Computed values

Q: What does DFT-r2SCAN give for ruarsite (RuAsS)?
A: The mass per unit volume is 7.09 g/cm³, the decomposition energy ΔE_d (compound minus competing phases) is -21 meV atom⁻¹ and the cohesion energy is 4.64 eV/atom.
Experiment gives it a density of 7.08 g/cm³ (ruarsite).

Task: estimate the DFT-r2SCAN result for CaSiP2 (P212121, no. 19).
Answer: mass per unit volume 2.52 g/cm³ and cohesion energy 4.20 eV/atom

Q: What does DFT-r2SCAN give for CsAsO2 (Pbcm)?
A: The mass per unit volume is 4.38 g/cm³, the decomposition energy ΔE_d (compound minus competing phases) is -6 meV atom⁻¹ and the cohesion energy is 3.93 eV/atom.

Q: What does r²SCAN+U give for ε-FeO(OH) (Pmn21)?
A: The mass per unit volume is 4.43 g/cm³ and the decomposition energy ΔE_d (compound minus competing phases) is 6 meV atom⁻¹.
As measured, FeO(OH) (goethite, Pnma) has a density of 4.3 g/cm³ (specific gravity).

Task: estimate the DFT-r2SCAN result for Ca3Rh(CN)3 (P63/m, no. 176).
Answer: mass per unit volume 3.11 g/cm³, decomposition energy ΔE_d (compound minus competing phases) 40 meV atom⁻¹ and cohesion energy 5.61 eV/atom

Q: What does r²SCAN+rVV10 give for CuHgSBr (Pna21, no. 33)?
A: The mass per unit volume is 6.64 g/cm³, the decomposition energy ΔE_d (compound minus competing phases) is 32 meV atom⁻¹ and the cohesion energy is 2.72 eV/atom.
Measurements on CuHgSBr (orthorhombic) find a density of 6.57 g/cm³ (298 K, experimental density).

Task: estimate the r²SCAN+D4 result for LiN3 (C2/m, no. 12).
Answer: mass per unit volume 1.93 g/cm³
Experimentally, it has a density of 1.83 g/cm³ (298 K).

Q: What does DFT-r2SCAN give for SnSeS (P21/m, no. 11)?
A: The mass per unit volume is 4.84 g/cm³, the decomposition energy ΔE_d (compound minus competing phases) is 5 meV atom⁻¹ and the cohesion energy is 3.37 eV/atom.